Relaxed structures from a DFT study of the gas-phase oxidative addition Rh(EtCp) + Cl2 → Rh(EtCp)Cl2

They can include metastable forms and fragments. Learned potentials proposed many of the starting structures.

A free molecule (7 C, 2 Cl, 9 H and 1 Rh atoms, singlet), relaxed in ωB97X-D3(BJ):
19
pbc="F F F"
Rh -1.234 0.254 0.924
C 0.281 0.345 -2.406
H -0.785 0.563 -2.236
H 0.629 0.948 -3.258
H 0.372 -0.714 -2.692
C 1.108 0.665 -1.162
H 1.089 1.746 -0.952
H 2.168 0.398 -1.323
C 0.656 -0.051 0.076
C 0.832 0.426 1.432
H 1.273 1.383 1.711
C 0.205 -0.491 2.304
H 0.091 -0.379 3.382
C -0.332 -1.574 1.501
H -0.913 -2.415 1.879
C -0.014 -1.325 0.144
H -0.332 -1.925 -0.707
Cl -3.086 -0.077 -0.341
Cl -2.01 2.224 1.725

The products' complex (7 C, 2 Cl, 9 H and 1 Rh atoms, triplet), relaxed in ωB97X-D3(BJ):
19
pbc="F F F"
Rh -1.359 0.062 -0.843
C 0.465 0.558 2.356
H 0.868 1.206 3.149
H 0.593 -0.486 2.686
H -0.614 0.756 2.264
C 1.18 0.82 1.032
H 2.26 0.618 1.139
H 1.092 1.884 0.76
C 0.667 -0.003 -0.118
C 0.707 0.4 -1.509
H 1.065 1.362 -1.874
C 0.143 -0.637 -2.284
H -0.016 -0.63 -3.361
C -0.238 -1.699 -1.38
H -0.711 -2.636 -1.673
C 0.173 -1.347 -0.063
H 0.036 -1.947 0.834
Cl -2.632 1.765 0.191
Cl -3.678 -0.045 -1.307
